Computed values

hexagonal 2H-MoS$_{2}$ (P63/mmc) with S sites 2.08% occupied by Si (7.7×10²⁰ dopants/cm³), bulk layered compound, periodic impurities in the neutral charge state, lattice vectors from r2SCAN+rVV10 before doping, SOC off
functional: HSE06 on r2SCAN+rVV10 geometries
remark: not checked against measurements
energy of the K conduction valley above the CBM, undoped host: 0.001 eV
shift on doping of the K conduction valley relative to the conduction band minimum: 0.031 eV

sapphire (aluminum(III) oxide), complex of fluorine incorporated on the oxygen sublattice and a vacancy on the oxygen sublattice, overall spin moment 0 μB when the defect charge is +1, 1 μB when it is 0, metastable arrangement when it is +1
functional: HISS
remark: such values missed their lab check
photoluminescence linewidth at 0 K for recombination of a valence-band hole with the defect in charge state 0: 0.71 eV

clean anatase TiO$_{2}$(101), surface Ti atom (bonded to 5 O, and to Cl of the adsorbate; 0.7 Å below the adsorbate-free surface's top heavy atom; one of 2 alike) beside intact adsorbed TaCl5, adsorbate coverage of 0.86 per nm²
functional: r2SCAN on r2SCAN+rVV10 geometries
remark: less sure, as electrons probably drifted into a level that the hole pulls down
net Bader charge of the core-ionized titanium atom, core-hole charge included: 2.07 e

4H-carborundum in P6$_{3}$mc, complex of aluminum incorporated on the silicon sublattice and scandium incorporated on the silicon sublattice, most favourable atomic arrangement for each defect charge
functional: DD-r2SCAN
remark: the spin is unsure; not checked against measurements
lowest eigenvalue of the elastic dipole tensor in charge state 0 (positive for lattice expansion): 12.0 eV
intermediate eigenvalue of the elastic dipole tensor in charge state 0 (positive for lattice expansion): 21.1 eV
P$_{1}$ in the 0 charge state (elastic dipole principal values ordered P$_{1}$ ≥ P$_{2}$ ≥ P$_{3}$, positive for dilatation of the crystal): 21.2 eV